| Formula | System | Functional | Remark | HOMO energy relative to the vacuum level on the atom's side [eV] | Lowest unoccupied molecular orbital (LUMO) energy with respect to the vacuum on the atom's side of the sheet [eV] |
|---|---|---|---|---|---|
| one Sn atom on free-standing monolayer 1T-SnS2 with two S vacancies, one in each face and as close as they can be | where it lands, in a periodic sheet of 46 atoms | HSE06+rVV10 on r2SCAN+rVV10 geometries | - | -5.97 | -4.56 |
| one Fe atom on a perfect, vacancy-free 1T-ZrS<sub>2</sub> ML sheet (freestanding) | where it lands, in a periodic sheet of 48 atoms | r2SCAN+rVV10 | - | -5.88 | -5.01 |
| single Ta atom on unsupported monolayer hexagonal BN with one B vacancy at 6% equibiaxial tensile strain | where it lands, in a periodic sheet of 71 atoms | r2SCAN+rVV10 | - | -3.56 | -2.12 |
| Ga (single atom) / free-standing 1L h-BN with divacancy | where it lands, in a periodic sheet of 70 atoms | HSE06+rVV10 on r2SCAN+rVV10 geometries | - | -4.65 | -2.69 |
| W single atom + 2 V_Se2 (adjacent columns) in free-standing 1H-MoSe<sub>2</sub> monolayer | where it lands, in a periodic sheet of 77 atoms | HSE06+rVV10 on r2SCAN+rVV10 geometries | - | -5.33 | -4.52 |
| one Ti atom on unsupported monolayer 1H-MoS<sub>2</sub> with a 21.8° tilt boundary of pentagon-heptagon pairs, Mo-Mo bonded | where it lands, in a periodic sheet of 120 atoms | r2SCAN+rVV10 | the cell has a second, opposite boundary | -5.34 | -5.06 |
| one Ag atom on an ideal, vacancy-free InSe ML membrane (freestanding) | where it lands, in a periodic sheet of 64 atoms | HSE06+rVV10 on r2SCAN+rVV10 geometries | the spin state depends on the k-mesh | -4.32 | -4.05 |
| single Sc atom on free-standing pristine h-BN monolayer | where it lands, in a periodic sheet of 72 atoms | r2SCAN+rVV10 | - | -3.10 | -1.82 |
| one Sn atom on suspended single-layer 1H-WS<sub>2</sub> containing one W vacancy | where it lands, in a periodic sheet of 80 atoms | HSE06+rVV10 on r2SCAN+rVV10 geometries | - | -5.47 | -4.67 |
| free-standing monolayer h-BN with a four-atom hole (one N and its three neighbours) whose 6 rim atoms each carry one H, plus one adsorbed Nb atom | where it lands, in a periodic sheet of 74 atoms | HSE06+rVV10 on r2SCAN+rVV10 geometries | - | -4.12 | -1.85 |
| Sb single atom on a free-standing 1H-WS<sub>2</sub> monolayer with a single O-for-S substitution in the top S layer | where it lands from above, in a periodic sheet of 81 atoms | HSE06+rVV10 on r2SCAN+rVV10 geometries | - | -5.76 | -3.90 |
| one chromium atom on a suspended hexagonal BN single layer with a four-atom nanopore centred on a missing B site, its three neighbours also missing | where it lands, in a periodic sheet of 68 atoms | r2SCAN+rVV10 | - | -2.98 | -2.61 |
| one In atom on free-standing monolayer 1H-MoS2 with two neighbouring S vacancies in the upper face | where it lands from above, in a periodic sheet of 79 atoms | r2SCAN+rVV10 | - | -5.27 | -4.80 |
| one Re atom on a perfect, vacancy-free 1T-ZrS<sub>2</sub> ML sheet (freestanding) | where it lands, in a periodic sheet of 48 atoms | r2SCAN+rVV10 | - | -5.49 | -5.21 |
| individual Cu atom on a free-standing 1H-WS<sub>2</sub> membrane with a defect cut from its upper face by removing one W and three S atoms bonded to it | where it lands from above, in a periodic sheet of 77 atoms | HSE06+rVV10 on r2SCAN+rVV10 geometries | - | -5.91 | -5.21 |
| one Ru atom on free-standing monolayer 1H-MoSe2 with two Se vacancies, one in each face and as close as they can be | where it lands, in a periodic sheet of 79 atoms | HSE06+rVV10 on r2SCAN+rVV10 geometries | - | -5.40 | -4.05 |
| one Pt atom on free-standing monolayer 1H-MoS2 with a vacancy of one Mo and all its six S neighbours | where it lands, in a periodic sheet of 74 atoms | HSE06+rVV10 on r2SCAN+rVV10 geometries | - | -6.13 | -5.49 |
| Sn (single atom) / free-standing pristine 1L 1H-MoTe<sub>2</sub> | where it lands, in a periodic sheet of 63 atoms | HSE06+rVV10 on r2SCAN+rVV10 geometries | - | -4.74 | -3.77 |
| one V atom on free-standing monolayer 1H-MoS2 with a 21.8° tilt boundary of pentagons and heptagons, with Mo-Mo bonds | where it lands, in a periodic sheet of 120 atoms | r2SCAN+rVV10 | the cell has a second, opposite boundary | -5.40 | -5.14 |
| one Pt atom on free-standing monolayer 1T-PtS2 with one S vacancy in the upper face | where it lands from above, in a periodic sheet of 47 atoms | r2SCAN+rVV10 | - | -6.59 | -4.48 |
| one Na atom on free-standing 1H-MoS<sub>2</sub> single layer with one column of S (upper and lower) substituted by O | where it lands, in a periodic sheet of 81 atoms | r2SCAN+rVV10 | the spin state depends on the k-mesh | -3.88 | -3.80 |
| one Ga atom on free-standing pristine monolayer GaS | where it lands, in a periodic sheet of 64 atoms | r2SCAN+rVV10 | - | -3.89 | -3.51 |
| one Sn atom on free-standing monolayer 1H-WSe2 with one W vacancy | where it lands from above, in a periodic sheet of 80 atoms | HSE06+rVV10 on r2SCAN+rVV10 geometries | - | -5.10 | -4.34 |
| single Ir atom on free-standing ML 1H-MoSe<sub>2</sub> with one empty Se column | where it lands, in a periodic sheet of 79 atoms | r2SCAN+rVV10 | - | -5.13 | -4.37 |